DFT results

GGA-PBEsol predicts that Hf0.5Zr0.5O2:Ca (Pca2₁, 6.25% cation-site substitution, 3.12% of O sites vacant for charge balance) ((111) film with ε_xx = ε_yy = 0% in the film plane, one quasirandom Hf15Zr15Ca2O62 supercell, monodomain, index 1 for the long axis, index 3 for the polarization direction relative to fluorite) (remark: not checked against measurements) has an effective d33 of a film clamped by its substrate, along the film normal of -1.62 pm/V.

GGA-PBEsol predicts that Ca/Hf co-substituted wurtzite Al0.67Sc0.33N with cation-site fractions of 8.33% Ca and 8.33% Hf (stress-free, Al24Sc16Hf4Ca4N48 SQS supercell, one configuration, monodomain) (remark: the same calculation in r2SCAN+rVV10 missed its lab check; functionals disagree widely) has a d33,f piezo coefficient of a clamped thin film (c-axis direction) of 31.91 pm/V.

GGA-PBEsol predicts that Zn/Zr co-substituted wurtzite GaN with cation-site fractions of 8.33% Zn and 8.33% Zr ((0001) film, 0% epitaxial strain, one Ga40Zn4Zr4N48 SQS supercell, single-domain state) (remark: the same calculation in r2SCAN+rVV10 missed its lab check) has an effective d33 of a film clamped by its substrate, along the film normal of 3.76 pm/V.

HSE gives wurtzite-type Al0.75Sc0.25N substituted with magnesium on 18.8% of the cation sites and compensating nitrogen vacancies on 6.25% of the nitrogen sites (stress-free, Al27Sc12Mg9N45 SQS supercell, one configuration, monodomain) (remark: the same calculation in r2SCAN+rVV10 missed its lab check) a d33,f piezo coefficient of a clamped thin film (c-axis direction) of 34.31 pm/V.

GGA-PBEsol gives yttrium-doped wurtzite AlN (16.7% of cation sites) ((0001) film, +1% epitaxial strain, one Al40Y8N48 SQS supercell, single-domain state) (remark: the same calculation in r2SCAN+rVV10 missed its lab check) an effective d33 of a film clamped by its substrate, along the film normal of 8.54 pm/V.

r2SCAN+rVV10 predicts that polar orthorhombic (Pca21) HfO2 with Al on 12.5% of the cation sites and compensating vacancies on 3.12% of the O sites ((111) film at -2% biaxial strain, one quasi-random Hf28Al4O62 cell, single domain, axis 1 the long one and 3 along the polarization as counted from fluorite) (remark: not checked against measurements; a more distorted form of the stress-free polar phase is lower) has an effective d33 of a film clamped by its substrate, along the film normal of -9.98 pm/V.

r²SCAN gives ZrO2:Nd (Pca2₁, 6.25% cation-site substitution, 1.56% of O sites vacant for charge balance) ((111) film with ε_xx = ε_yy = 0% in the film plane, one quasirandom Zr30Nd2O63 supercell, monodomain, index 1 for the long axis, index 3 for the polarization direction relative to fluorite) (remark: not checked against measurements) an effective d33 of a film clamped by its substrate, along the film normal of -3.11 pm/V.

LDA predicts that polar orthorhombic (Pca21) HfO2 with Sc on 6.25% of the cation sites and compensating vacancies on 1.56% of the O sites ((001) film at -2% biaxial strain, one quasi-random Hf30Sc2O63 cell, single domain, axis 1 the long one and 3 along the polarization as counted from fluorite) (remark: not checked against measurements) has an effective d33 of a film clamped by its substrate, along the film normal of -1.81 pm/V.

r2SCAN+rVV10 predicts that hexagonal wurtzite AlN ((0001) film with ε_xx = ε_yy = -3% in the film plane, single domain) (remark: not checked against measurements) has an effective d33 of a film clamped by its substrate, along the film normal of 2.17 pm/V.

GGA-PBEsol gives HfO2:Gd (Pca2₁, 6.25% cation-site substitution, 1.56% of O sites vacant for charge balance) ((001) film with ε_xx = ε_yy = +2% in the film plane, one quasirandom Hf30Gd2O63 supercell, monodomain, index 1 for the long axis, index 3 for the polarization direction relative to fluorite) (remark: not checked against measurements) an effective d33 of a film clamped by its substrate, along the film normal of -5.88 pm/V.

r2SCAN+rVV10 gives ZrO2:Sc (Pca2₁, 6.25% cation-site substitution, 1.56% of O sites vacant for charge balance) ((001) film with ε_xx = ε_yy = -2% in the film plane, one quasirandom Zr30Sc2O63 supercell, monodomain, index 1 for the long axis, index 3 for the polarization direction relative to fluorite) (remark: not checked against measurements; functionals disagree widely) an effective d33 of a film clamped by its substrate, along the film normal of -1.85 pm/V.

LDA predicts that polar orthorhombic ZrO2 (space group 29) with a cation-site Ce fraction of 12.5% ((111) film with ε_xx = ε_yy = -2% in the film plane, one quasirandom Zr28Ce4O64 supercell, monodomain, index 1 for the long axis, index 3 for the polarization direction relative to fluorite) (remark: not checked against measurements) has an effective d33 of a film clamped by its substrate, along the film normal of -4.54 pm/V.

GGA-PBEsol gives magnesium-doped wurtzite ZnO (16.7% of cation sites) ((0001) film, +3% epitaxial strain, one Zn40Mg8O48 SQS supercell, single-domain state) (remark: the same calculation in r2SCAN+rVV10 missed its lab check) an effective d33 of a film clamped by its substrate, along the film normal of 13.49 pm/V.

LDA predicts that lanthanum-doped wurtzite Al0.75Sc0.25N (16.7% of cation sites) ((0001) film, -2% epitaxial strain, one Al28Sc12La8N48 SQS supercell, single-domain state) (remark: the same calculation in r2SCAN+rVV10 missed its lab check) has an effective d33 of a film clamped by its substrate, along the film normal of 6.68 pm/V.

r²SCAN gives Hf0.5Zr0.5O2:Sr (Pca2₁, 3.12% cation-site substitution, 1.56% of O sites vacant for charge balance) ((111) film with ε_xx = ε_yy = 0% in the film plane, one quasirandom Zr16Hf15SrO63 supercell, monodomain, index 1 for the long axis, index 3 for the polarization direction relative to fluorite) (remark: not checked against measurements) an effective d33 of a film clamped by its substrate, along the film normal of -2.87 pm/V.

LDA gives ZrO2:(Al,Ta) in the polar Pca2₁ phase, on 12.5% and 12.5% of cation sites respectively (stress-free, one Zr24Al4Ta4O64 SQS, monodomain, 1 = long axis, 3 = polarization direction with fluorite as the nonpolar reference) (remark: not checked against measurements) a d33,f piezo coefficient of a clamped thin film (c-axis direction) of -4.08 pm/V.

r2SCAN+rVV10 gives wurtzite AlN with Ca on 16.7% of the cation sites and Si on 16.7% of the cation sites ((0001) film at 0% biaxial strain, one quasi-random Al32Ca8Si8N48 cell, single domain) (remark: this method missed its lab check) an effective d33 of a film clamped by its substrate, along the film normal of 3.50 pm/V.

GGA-PBEsol predicts that HfO2 (Pca2₁) (single-domain (111) epitaxial film at -2% in-plane biaxial strain, 1 ∥ long axis, 3 ∥ polarization defined relative to the fluorite phase) (remark: not checked against measurements) has an effective d33 of a film clamped by its substrate, along the film normal of -2.52 pm/V.

LDA predicts that ZrO2:Zn (Pca2₁, 3.12% cation-site substitution, 1.56% of O sites vacant for charge balance) ((001) film with ε_xx = ε_yy = -2% in the film plane, one quasirandom Zr31ZnO63 supercell, monodomain, index 1 for the long axis, index 3 for the polarization direction relative to fluorite) (remark: not checked against measurements; functionals disagree widely) has an effective d33 of a film clamped by its substrate, along the film normal of -2.85 pm/V.

r²SCAN gives polar orthorhombic (Pca21) ZrO2 with Ca on 3.12% of the cation sites and compensating vacancies on 1.56% of the O sites ((001) film at -3% biaxial strain, one quasi-random Zr31CaO63 cell, single domain, axis 1 the long one and 3 along the polarization as counted from fluorite) (remark: not checked against measurements; functionals disagree widely) an effective d33 of a film clamped by its substrate, along the film normal of -0.60 pm/V.

LDA predicts that scandium-doped wurtzite AlN (33.3% of cation sites) ((0001) film, +1% epitaxial strain, one Al32Sc16N48 SQS supercell, single-domain state) (remark: not checked against measurements) has an effective d33 of a film clamped by its substrate, along the film normal of 20.62 pm/V.

r2SCAN+rVV10 gives polar orthorhombic (Pca21) Hf0.5Zr0.5O2 with La on 6.25% of the cation sites and compensating vacancies on 1.56% of the O sites ((001) film at -2% biaxial strain, one quasi-random Hf15Zr15La2O63 cell, single domain, axis 1 the long one and 3 along the polarization as counted from fluorite) (remark: not checked against measurements; functionals disagree widely) an effective d33 of a film clamped by its substrate, along the film normal of 0.90 pm/V.

r²SCAN predicts that indium-doped wurtzite AlN (16.7% of cation sites) ((0001) film, -2% epitaxial strain, one Al40In8N48 SQS supercell, single-domain state) (remark: the same calculation in r2SCAN+rVV10 missed its lab check) has an effective d33 of a film clamped by its substrate, along the film normal of 2.47 pm/V.

r2SCAN+rVV10 predicts that gallium-doped wurtzite Al0.67Sc0.33N (8.33% of cation sites) ((0001) film, 0% epitaxial strain, one Al28Sc16Ga4N48 SQS supercell, single-domain state) (remark: this method missed its lab check) has an effective d33 of a film clamped by its substrate, along the film normal of 11.63 pm/V.

r2SCAN+rVV10 gives gadolinium-doped wurtzite GaN (8.33% of cation sites) ((0001) film, -3% epitaxial strain, one Ga44Gd4N48 SQS supercell, single-domain state) (remark: this method missed its lab check) an effective d33 of a film clamped by its substrate, along the film normal of 1.33 pm/V.

LDA gives polar orthorhombic HfO2 (space group 29) with a cation-site Ti fraction of 6.25% ((001) film with ε_xx = ε_yy = -3% in the film plane, one quasirandom Hf30Ti2O64 supercell, monodomain, index 1 for the long axis, index 3 for the polarization direction relative to fluorite) (remark: not checked against measurements) an effective d33 of a film clamped by its substrate, along the film normal of -1.12 pm/V.

r²SCAN predicts that polar orthorhombic Hf0.5Zr0.5O2 (space group 29) with a cation-site Ce fraction of 12.5% ((001) film with ε_xx = ε_yy = -2% in the film plane, one quasirandom Hf14Zr14Ce4O64 supercell, monodomain, index 1 for the long axis, index 3 for the polarization direction relative to fluorite) (remark: not checked against measurements) has an effective d33 of a film clamped by its substrate, along the film normal of -1.83 pm/V.

r2SCAN+rVV10 predicts that scandium-doped wurtzite AlN (25% of cation sites) ((0001) film, 0% epitaxial strain, one Al36Sc12N48 SQS supercell, single-domain state) (remark: not checked against measurements) has an effective d33 of a film clamped by its substrate, along the film normal of 9.06 pm/V.

r²SCAN gives polar orthorhombic ZrO2 (space group 29) with a cation-site Si fraction of 6.25% (stress-free, one Zr30Si2O64 SQS, monodomain, 1 = long axis, 3 = polarization direction with fluorite as the nonpolar reference) (remark: not checked against measurements; the polar phase is strongly distorted) a d33,f piezo coefficient of a clamped thin film (c-axis direction) of -4.85 pm/V.

r2SCAN+rVV10 predicts that Hf0.5Zr0.5O2:Ca (Pca2₁, 3.12% cation-site substitution, 1.56% of O sites vacant for charge balance) ((001) film with ε_xx = ε_yy = -1% in the film plane, one quasirandom Zr16Hf15CaO63 supercell, monodomain, index 1 for the long axis, index 3 for the polarization direction relative to fluorite) (remark: not checked against measurements) has an effective d33 of a film clamped by its substrate, along the film normal of -2.75 pm/V.

GGA-PBEsol gives scandium-doped wurtzite AlN (8.33% of cation sites) ((0001) film, -3% epitaxial strain, one Al44Sc4N48 SQS supercell, single-domain state) (remark: not checked against measurements) an effective d33 of a film clamped by its substrate, along the film normal of 2.96 pm/V.

r²SCAN predicts that polar orthorhombic (Pca21) Hf0.5Zr0.5O2 with Y on 12.5% of the cation sites and compensating vacancies on 3.12% of the O sites ((111) film at +2% biaxial strain, one quasi-random Hf14Zr14Y4O62 cell, single domain, axis 1 the long one and 3 along the polarization as counted from fluorite) (remark: not checked against measurements; the polar phase is strongly distorted) has an effective d33 of a film clamped by its substrate, along the film normal of 6.08 pm/V.